At the TM level, PuAl3 (Pm-3m) shows a density of electronic states g(E) within roughly 0.4 eV on either side of the Fermi level of 1.007 states/eV per atom and a highest spin magnetic moment among all atomic sites of 5.117 μB.
At the PBEsol level, WCoFe6 (Fmmm) (remark: doubtful) shows an enthalpy of formation of 0.08 eV per atom.